Calculated properties

Q: What does DFT (r2SCAN) give for SnPdSr<sub>2</sub>O<sub>6</sub> (space group P2<sub>1</sub>/c)?
A: The elastic constant (C46) is -3.8 GPa.

Task: estimate the r²SCAN+rVV10 result for C14H15NO3 (space group P21).
Answer: elastic constant (C11) 15.9 GPa, elastic constant (C12) 8.8 GPa, elastic constant (C13) 9.4 GPa, elastic constant (C22) 16.9 GPa, elastic constant (C23) 9.7 GPa and elastic constant (C33) 19.8 GPa